Calculated properties

| Compound | Case | Theory | Remark | Result |
|---|---|---|---|---|
| Ge (Fd-3m) substitutionally doped with 1.4×10²¹ cm⁻³ V (3.12 at.%) | neutral dopants arranged periodically, fixed undoped r2SCAN cell, without spin-orbit interaction, Ec evaluated at L | HSE06 on r2SCAN geometries | not checked against measurements; unreliable, as the coarse k-mesh may polarize the carriers falsely | minority-spin VBM minus majority-spin VBM 0.353 eV; minority-minus-majority spin splitting of the conduction band minimum (CBM) 0.044 eV |
| 2H-MoSe2 (P63/mmc) containing 2.0×10²¹ cm⁻³ substitutional Nb_Mo defects (12.5% of Mo sites) | layered bulk, periodic dopants (q = 0), undoped r2SCAN+rVV10 cell, w/o SOC | HSE06 on r2SCAN+rVV10 geometries | not checked against measurements; unreliable, as the coarse k-mesh may polarize the carriers falsely | minority-spin VBM minus majority-spin VBM 0.162 eV; minority-minus-majority spin splitting of the conduction band minimum (CBM) 0.021 eV |
| GaAs (F-43m) with Pb on 6.25% of the Ga sites (1.4×10²¹ cm⁻³) | periodic array of neutral dopants, at the undoped r2SCAN lattice, no spin-orbit coupling | HSE06 on r2SCAN geometries | not checked against measurements; unreliable, as the coarse k-mesh may polarize the carriers falsely; its carriers are neither clearly free nor bound | minority-spin VBM minus majority-spin VBM 0.045 eV |